Calculated properties

DFT (PBEsol) run on clean 2×1-reconstructed Si(001) surface, band of the bend of SiH bonded to three Si (2 modes per cell) at the reacting site after the step SnH4(g) → SnH3* + H* (at the two atoms of one dimer (bare Si and bare Si)), lateral cell size 2.4 nm² (remark: not checked against measurements; the product may have lower forms; rough, from few k-points) finished: infrared intensity (per cell, summed over both in-plane directions) = 530 km/mol
DFT (PBEsol) run on amorphous SiO₂ slab bearing 4.1 OH per square nanometer of surface, band of the antisymmetric Si-Cl stretch of Cl bonded to Si (one mode per cell) at the reacting site after the step O-H* + SiHCl3 → O-SiHCl2* + HCl, lateral cell size 1.5 nm² (remark: not checked against measurements; one small patch, and a learned potential made the glass; the product may have lower forms; rough, from few k-points) finished: infrared intensity (per cell, summed over both in-plane directions) = 61 km/mol